Relaxed structures from a DFT study of Be on Si's site at the 90° Shockley partial in Si (Fd-3m)

They can include metastable forms and reference structures, such as a clean host or a free molecule. Learned potentials proposed many of the starting structures, and made any amorphous part.

The defect in the dipole's cell (BeSi575, charge -2), relaxed in r2SCAN:
576
Lattice="18.8433 -18.9121 -0.0004 21.0148 18.9121 -0.0003 0 0 15.3992" pbc="T T T"
Si 16.494 -15.395 0.047
Si 16.424 -13.029 0.023
Si 23.081 -12.991 0.038
Si 18.644 -12.227 0.023
Si 25.253 -12.152 0.035
Si 11.924 -9.87 0.018
Si 7.477 -6.653 0.043
Si 9.71 -5.79 0.039
Si 35.286 2.685 0.032
Si 32.928 6.636 0.029
Si 26.252 9.062 0
Si 28.493 9.862 0.029
Si 15.174 12.16 0.041
Si 21.757 12.209 0.028
Si 17.35 12.98 0.036
Si 23.972 13 0.038
Si 21 -16.155 0.081
Si 9.702 -3.372 0.06
Si 31.794 -2.84 0.107
Si 5.071 -2.746 0.095
Si 37.819 -0.415 0.082
Si 8.646 2.902 0.123
Si 30.645 3.423 0.092
Si 4.333 3.568 0.09
Si 30.68 5.82 0.066
Si 17.26 15.322 0.072
Si 23.875 15.359 0.073
Si 19.42 16.155 0.067
Si 4.741 -0.39 0.245
Si 2.483 0.4 0.165
Si 31.174 -0.586 0.528
Si 9.096 0.623 0.522
Si 11.363 0.632 1.42
Si 28.973 -0.63 1.527
Si 15.746 -0.398 1.696
Si 26.416 -3.604 1.839
Si 13.154 -3.478 1.82
Si 19.9 -3.549 1.84
Si 28.621 -2.919 1.826
Si 15.454 -2.745 1.822
Si 22.134 -2.741 1.841
Si 22.361 -0.387 1.809
Si 18.009 0.389 1.766
Si 24.591 0.419 1.794
Si 18.283 2.739 1.824
Si 11.774 2.915 1.783
Si 20.518 3.544 1.841
Si 13.988 3.6 1.806
Si 14.05 5.94 1.847
Si 15.303 -12.229 1.946
Si 15.288 -9.855 1.917
Si 21.94 -9.854 1.916
Si 28.523 -9.787 1.872
Si 17.52 -9.067 1.911
Si 10.814 -9.035 1.948
Si 24.135 -9.044 1.912
Si 30.74 -6.775 1.873
Si 17.559 -6.702 1.875
Si 24.159 -6.703 1.879
Si 13.088 -5.861 1.873
Si 19.792 -5.908 1.873
Si 26.362 -5.936 1.863
Si 24.937 2.762 1.861
Si 27.227 3.517 1.881
Si 20.629 5.903 1.873
Si 27.316 5.888 1.908
Si 16.259 6.699 1.873
Si 22.861 6.699 1.886
Si 9.685 6.808 1.863
Si 16.283 9.042 1.913
Si 22.899 9.062 1.916
Si 11.906 9.821 1.874
Si 18.482 9.843 1.918
Si 25.13 9.851 1.929
Si 17.659 -16.163 1.978
Si 19.863 -15.365 1.99
Si 13.077 -13.042 1.955
Si 19.769 -13.008 1.954
Si 21.969 -12.208 1.955
Si 10.831 -6.628 1.951
Si 32.918 -5.966 1.962
Si 6.322 -5.883 1.973
Si 32.849 -3.63 2.024
Si 6.252 -3.511 2.006
Si 34.987 -2.767 1.993
Si 8.473 -2.647 2.02
Si 38.941 0.383 2.006
Si 31.923 2.665 2.014
Si 5.438 2.772 2.024
Si 34.158 3.494 1.971
Si 7.566 3.667 2.035
Si 7.508 5.999 1.966
Si 29.575 6.652 1.977
Si 29.6 9.048 1.965
Si 18.447 12.193 1.952
Si 25.11 12.221 1.957
Si 20.64 13.003 1.954
Si 20.538 15.362 1.987
Si 22.733 16.153 2.001
Si 1.367 -0.403 2.053
Si 34.566 -0.421 2.071
Si 5.817 0.426 2.187
Si 8.095 -0.309 2.38
Si 32.281 0.324 2.351
Si 12.379 -0.304 3.417
Si 28.019 0.312 3.507
Si 14.672 0.405 3.597
Si 12.032 -2.647 3.737
Si 19.065 -0.404 3.712
Si 25.731 -0.394 3.654
Si 21.309 0.407 3.736
Si 14.993 2.751 3.725
Si 10.772 3.766 3.734
Si 18.635 -9.85 3.842
Si 25.227 -9.821 3.842
Si 14.168 -9.059 3.84
Si 20.85 -9.054 3.838
Si 27.424 -9.042 3.802
Si 14.2 -6.676 3.804
Si 20.887 -6.695 3.804
Si 27.431 -6.722 3.791
Si 29.651 -6.04 3.793
Si 16.454 -5.909 3.796
Si 23.101 -5.889 3.801
Si 29.653 -3.735 3.77
Si 16.555 -3.545 3.756
Si 23.204 -3.533 3.771
Si 18.816 -2.757 3.763
Si 25.424 -2.742 3.758
Si 28.38 2.661 3.769
Si 21.593 2.758 3.772
Si 17.218 3.532 3.752
Si 23.85 3.555 3.788
Si 17.323 5.887 3.791
Si 23.961 5.917 3.814
Si 10.779 6.072 3.776
Si 12.998 6.749 3.778
Si 19.538 6.691 3.802
Si 26.212 6.694 3.833
Si 19.575 9.047 3.835
Si 13.002 9.07 3.801
Si 15.2 9.844 3.837
Si 21.787 9.85 3.843
Si 20.995 -16.154 3.922
Si 16.539 -15.364 3.907
Si 16.446 -13.003 3.877
Si 23.078 -12.992 3.886
Si 18.661 -12.211 3.876
Si 25.251 -12.155 3.885
Si 11.928 -9.861 3.871
Si 7.477 -6.647 3.897
Si 9.711 -5.79 3.889
Si 9.703 -3.373 3.909
Si 5.075 -2.743 3.939
Si 35.338 2.746 3.912
Si 30.719 3.375 3.923
Si 4.33 3.567 3.934
Si 30.708 5.794 3.898
Si 32.945 6.649 3.883
Si 26.251 9.07 3.857
Si 28.491 9.871 3.886
Si 15.168 12.18 3.882
Si 21.759 12.211 3.871
Si 17.346 13.001 3.874
Si 23.973 13.002 3.884
Si 17.244 15.355 3.914
Si 23.88 15.362 3.917
Si 19.421 16.159 3.918
Si 31.785 -2.872 3.98
Si 37.927 -0.397 3.972
Si 2.473 0.4 3.979
Si 35.655 0.386 3.982
Si 8.646 2.903 3.973
Si 4.735 -0.388 4.073
Si 31.337 -0.592 4.399
Si 9.099 0.625 4.37
Si 29.076 -0.604 5.345
Si 11.364 0.633 5.269
Si 15.74 -0.398 5.553
Si 22.42 -0.387 5.642
Si 17.999 0.391 5.63
Si 24.684 0.403 5.607
Si 11.773 2.916 5.634
Si 28.524 -9.787 5.726
Si 30.745 -6.771 5.731
Si 17.564 -6.696 5.727
Si 24.175 -6.688 5.731
Si 13.089 -5.859 5.725
Si 19.798 -5.903 5.726
Si 26.381 -5.915 5.715
Si 26.449 -3.576 5.688
Si 13.153 -3.477 5.672
Si 19.908 -3.544 5.693
Si 28.666 -2.888 5.681
Si 15.453 -2.745 5.674
Si 22.145 -2.737 5.695
Si 18.277 2.74 5.679
Si 24.971 2.752 5.696
Si 20.511 3.545 5.697
Si 27.273 3.486 5.706
Si 13.987 3.603 5.658
Si 14.049 5.944 5.701
Si 20.626 5.903 5.725
Si 27.335 5.868 5.743
Si 16.259 6.702 5.717
Si 22.856 6.704 5.739
Si 9.685 6.808 5.714
Si 11.907 9.824 5.727
Si 17.693 -16.146 5.839
Si 19.888 -15.351 5.844
Si 13.088 -13.027 5.813
Si 19.785 -12.995 5.807
Si 15.315 -12.218 5.801
Si 21.982 -12.197 5.806
Si 15.295 -9.847 5.77
Si 21.951 -9.843 5.768
Si 17.526 -9.06 5.763
Si 10.817 -9.032 5.8
Si 24.146 -9.032 5.764
Si 10.831 -6.625 5.803
Si 32.926 -5.968 5.819
Si 6.32 -5.875 5.822
Si 34.178 3.512 5.841
Si 7.506 5.999 5.817
Si 29.596 6.631 5.814
Si 16.284 9.044 5.753
Si 29.609 9.036 5.806
Si 22.897 9.066 5.767
Si 18.482 9.849 5.759
Si 25.126 9.858 5.781
Si 18.45 12.203 5.79
Si 25.109 12.227 5.806
Si 20.647 13 5.799
Si 20.549 15.356 5.831
Si 22.744 16.153 5.845
Si 32.864 -3.633 5.898
Si 6.252 -3.505 5.854
Si 35.003 -2.763 5.854
Si 8.474 -2.646 5.868
Si 1.434 -0.397 5.904
Si 39.049 0.41 5.868
Si 31.958 2.646 5.882
Si 5.433 2.773 5.871
Si 7.562 3.667 5.884
Si 34.638 -0.411 5.966
Si 5.81 0.425 6.025
Si 8.089 -0.307 6.222
Si 32.355 0.308 6.277
Si 12.37 -0.303 7.269
Si 28.099 0.319 7.365
Si 14.662 0.406 7.448
Si 25.794 -0.388 7.501
Si 27.445 -6.708 7.645
Si 16.457 -5.906 7.647
Si 29.684 -3.71 7.634
Si 16.558 -3.542 7.606
Si 23.228 -3.523 7.622
Si 18.822 -2.754 7.614
Si 25.455 -2.731 7.613
Si 12.028 -2.647 7.588
Si 19.093 -0.403 7.557
Si 21.354 0.403 7.575
Si 28.411 2.669 7.619
Si 14.991 2.75 7.575
Si 21.606 2.756 7.614
Si 17.213 3.539 7.604
Si 23.865 3.546 7.622
Si 10.769 3.767 7.585
Si 17.319 5.896 7.641
Si 10.777 6.073 7.629
Si 19.536 6.694 7.65
Si 12.995 6.758 7.632
Si 16.459 -12.992 7.731
Si 23.084 -12.986 7.739
Si 18.673 -12.202 7.728
Si 25.257 -12.148 7.737
Si 11.932 -9.858 7.724
Si 18.644 -9.842 7.693
Si 25.234 -9.813 7.694
Si 14.171 -9.055 7.693
Si 20.859 -9.046 7.689
Si 27.431 -9.03 7.654
Si 14.202 -6.673 7.655
Si 20.898 -6.687 7.655
Si 7.475 -6.646 7.74
Si 29.663 -6.019 7.65
Si 23.114 -5.88 7.653
Si 9.709 -5.788 7.739
Si 30.719 5.793 7.746
Si 23.967 5.911 7.656
Si 26.22 6.684 7.666
Si 32.953 6.654 7.741
Si 19.574 9.049 7.679
Si 13.001 9.082 7.66
Si 26.253 9.064 7.698
Si 15.207 9.833 7.682
Si 21.787 9.851 7.694
Si 28.491 9.87 7.723
Si 15.185 12.162 7.727
Si 21.761 12.21 7.722
Si 17.36 12.993 7.719
Si 23.974 13.003 7.735
Si 21.005 -16.149 7.78
Si 16.558 -15.351 7.763
Si 9.7 -3.371 7.76
Si 5.077 -2.742 7.79
Si 38.02 -0.394 7.797
Si 2.508 0.409 7.839
Si 35.792 0.405 7.807
Si 35.368 2.75 7.769
Si 8.642 2.905 7.823
Si 30.75 3.378 7.784
Si 4.337 3.573 7.789
Si 17.27 15.343 7.763
Si 23.883 15.362 7.767
Si 19.445 16.155 7.759
Si 31.824 -2.872 7.864
Si 4.756 -0.385 7.929
Si 9.085 0.625 8.221
Si 31.451 -0.588 8.357
Si 11.354 0.632 9.12
Si 29.162 -0.584 9.222
Si 15.743 -0.398 9.396
Si 26.484 -3.561 9.545
Si 13.152 -3.477 9.522
Si 19.918 -3.54 9.542
Si 15.452 -2.744 9.522
Si 22.159 -2.733 9.543
Si 22.452 -0.385 9.493
Si 18.005 0.392 9.465
Si 24.732 0.4 9.463
Si 18.282 2.742 9.523
Si 24.973 2.753 9.539
Si 11.77 2.914 9.483
Si 20.518 3.547 9.54
Si 27.264 3.494 9.54
Si 13.984 3.6 9.506
Si 14.049 5.94 9.548
Si 15.299 -9.845 9.621
Si 21.956 -9.838 9.62
Si 28.528 -9.777 9.578
Si 17.529 -9.057 9.614
Si 10.815 -9.03 9.649
Si 24.152 -9.024 9.615
Si 17.568 -6.694 9.577
Si 24.188 -6.679 9.583
Si 30.751 -6.738 9.598
Si 13.088 -5.859 9.575
Si 19.802 -5.9 9.575
Si 26.395 -5.899 9.569
Si 28.702 -2.858 9.551
Si 20.629 5.906 9.572
Si 27.331 5.873 9.585
Si 16.256 6.705 9.57
Si 22.861 6.7 9.583
Si 29.585 6.652 9.643
Si 9.687 6.816 9.566
Si 16.283 9.048 9.609
Si 29.603 9.048 9.646
Si 22.898 9.063 9.615
Si 11.905 9.849 9.586
Si 18.485 9.84 9.607
Si 25.129 9.852 9.627
Si 18.457 12.187 9.635
Si 17.69 -16.149 9.698
Si 19.886 -15.35 9.7
Si 13.1 -13.035 9.666
Si 19.786 -12.994 9.661
Si 15.32 -12.215 9.653
Si 21.984 -12.193 9.659
Si 10.83 -6.624 9.652
Si 32.951 -5.986 9.659
Si 6.32 -5.881 9.672
Si 6.249 -3.509 9.707
Si 35.028 -2.762 9.682
Si 8.47 -2.646 9.72
Si 34.771 -0.392 9.73
Si 39.084 0.412 9.72
Si 31.988 2.619 9.727
Si 5.437 2.775 9.726
Si 34.187 3.503 9.695
Si 7.565 3.67 9.737
Si 7.51 6.004 9.669
Si 25.108 12.222 9.657
Si 20.65 12.997 9.65
Si 20.556 15.353 9.682
Si 22.749 16.153 9.696
Si 32.904 -3.671 9.764
Si 1.455 -0.395 9.755
Si 5.806 0.427 9.892
Si 8.085 -0.308 10.081
Si 32.561 0.319 10.187
Si 12.372 -0.303 11.116
Si 28.177 0.332 11.255
Si 14.666 0.406 11.294
Si 12.028 -2.647 11.437
Si 19.084 -0.403 11.395
Si 25.846 -0.39 11.366
Si 21.339 0.405 11.404
Si 14.993 2.75 11.422
Si 10.77 3.765 11.435
Si 18.638 -9.851 11.544
Si 25.248 -9.795 11.544
Si 14.166 -9.059 11.541
Si 20.854 -9.049 11.539
Si 27.446 -8.998 11.505
Si 14.2 -6.676 11.504
Si 20.897 -6.689 11.504
Si 27.482 -6.665 11.498
Si 16.454 -5.909 11.495
Si 23.114 -5.878 11.502
Si 29.692 -5.908 11.51
Si 29.797 -3.567 11.51
Si 16.556 -3.544 11.453
Si 23.234 -3.521 11.471
Si 18.818 -2.755 11.457
Si 25.465 -2.727 11.464
Si 28.389 2.691 11.455
Si 21.606 2.757 11.461
Si 17.216 3.538 11.45
Si 23.867 3.546 11.469
Si 17.322 5.894 11.49
Si 23.968 5.91 11.504
Si 10.779 6.071 11.476
Si 19.538 6.695 11.501
Si 26.221 6.681 11.517
Si 12.997 6.751 11.477
Si 13.005 9.072 11.501
Si 19.573 9.052 11.534
Si 26.253 9.061 11.549
Si 15.205 9.84 11.542
Si 21.788 9.849 11.544
Si 21.005 -16.15 11.633
Si 16.525 -15.378 11.621
Si 16.445 -13.015 11.584
Si 23.089 -12.981 11.59
Si 18.66 -12.213 11.581
Si 25.262 -12.136 11.587
Si 11.929 -9.863 11.572
Si 7.475 -6.651 11.593
Si 9.708 -5.789 11.589
Si 9.699 -3.372 11.61
Si 5.072 -2.744 11.645
Si 38.045 -0.396 11.643
Si 35.337 2.688 11.63
Si 30.692 3.429 11.565
Si 4.338 3.575 11.641
Si 30.699 5.823 11.568
Si 32.939 6.649 11.579
Si 28.492 9.864 11.576
Si 15.178 12.171 11.594
Si 21.758 12.209 11.576
Si 17.365 12.975 11.56
Si 23.972 13.001 11.587
Si 17.281 15.312 11.587
Si 23.877 15.361 11.623
Si 19.446 16.151 11.608
Si 31.951 -2.694 11.661
Si 35.823 0.348 11.663
Si 2.481 0.403 11.715
Si 8.645 2.902 11.674
Si 4.739 -0.388 11.793
Si 9.09 0.623 12.073
Be 32.499 -0.601 12.229
Si 11.359 0.632 12.97
Si 15.744 -0.398 13.244
Si 22.416 -0.388 13.321
Si 29.002 -0.408 13.315
Si 18.006 0.391 13.312
Si 24.679 0.4 13.282
Si 11.774 2.914 13.333
Si 28.526 -9.786 13.422
Si 30.748 -6.765 13.419
Si 17.554 -6.712 13.424
Si 24.192 -6.669 13.43
Si 13.087 -5.859 13.423
Si 19.789 -5.912 13.421
Si 26.4 -5.876 13.416
Si 13.152 -3.477 13.37
Si 19.904 -3.55 13.386
Si 26.506 -3.528 13.398
Si 28.721 -2.767 13.412
Si 15.453 -2.744 13.37
Si 22.142 -2.739 13.384
Si 34.518 -0.56 13.371
Si 18.282 2.741 13.372
Si 24.966 2.749 13.391
Si 20.519 3.546 13.388
Si 27.261 3.489 13.401
Si 13.988 3.6 13.356
Si 14.051 5.94 13.397
Si 20.629 5.905 13.422
Si 27.329 5.868 13.441
Si 16.259 6.702 13.421
Si 22.862 6.7 13.433
Si 9.685 6.809 13.412
Si 11.904 9.83 13.42
Si 17.683 -16.161 13.544
Si 19.879 -15.357 13.549
Si 19.782 -12.999 13.509
Si 15.264 -12.272 13.496
Si 21.981 -12.195 13.507
Si 15.271 -9.885 13.468
Si 21.956 -9.838 13.467
Si 17.507 -9.082 13.461
Si 10.813 -9.033 13.498
Si 24.153 -9.018 13.463
Si 10.829 -6.626 13.501
Si 32.928 -5.974 13.533
Si 6.32 -5.882 13.523
Si 35.06 -2.835 13.525
Si 34.038 3.376 13.521
Si 34.041 5.789 13.503
Si 7.508 5.999 13.516
Si 29.588 6.636 13.504
Si 16.284 9.045 13.461
Si 29.604 9.037 13.503
Si 22.898 9.063 13.466
Si 18.482 9.848 13.464
Si 25.129 9.851 13.477
Si 18.447 12.2 13.497
Si 25.108 12.221 13.507
Si 20.644 12.998 13.506
Si 20.541 15.353 13.538
Si 32.893 -3.649 13.562
Si 6.249 -3.51 13.558
Si 8.471 -2.647 13.571
Si 1.41 -0.402 13.638
Si 39.012 0.391 13.614
Si 31.7 2.622 13.563
Si 5.436 2.772 13.576
Si 7.564 3.667 13.586
Si 22.736 16.15 13.554
Si 31.222 0.292 13.732
Si 5.807 0.424 13.743
Si 8.087 -0.309 13.931
Si 12.377 -0.304 14.966
Si 14.67 0.405 15.144
Si 19.083 -0.405 15.244
Si 27.828 0.363 15.173
Si 27.426 -9.037 15.349
Si 27.436 -6.716 15.339
Si 29.653 -6.033 15.337
Si 16.452 -5.911 15.343
Si 23.096 -5.893 15.348
Si 29.674 -3.726 15.327
Si 16.556 -3.546 15.302
Si 23.2 -3.538 15.316
Si 18.818 -2.757 15.306
Si 25.417 -2.744 15.308
Si 12.03 -2.647 15.286
Si 25.613 -0.389 15.262
Si 21.337 0.404 15.256
Si 14.995 2.75 15.272
Si 21.603 2.756 15.312
Si 17.218 3.536 15.301
Si 23.862 3.547 15.32
Si 10.772 3.765 15.283
Si 17.323 5.893 15.341
Si 10.778 6.071 15.325
Si 12.996 6.75 15.326
Si 13.002 9.072 15.347
Si 18.627 -9.863 15.389
Si 25.23 -9.818 15.391
Si 14.162 -9.065 15.388
Si 20.843 -9.061 15.385
Si 14.198 -6.68 15.351
Si 20.882 -6.701 15.351
Si 35.481 0.305 15.391
Si 28.32 2.688 15.365
Si 23.966 5.911 15.355
Si 19.539 6.694 15.351
Si 26.219 6.683 15.37
Si 19.573 9.052 15.385
Si 15.204 9.83 15.395
Si 21.787 9.849 15.395
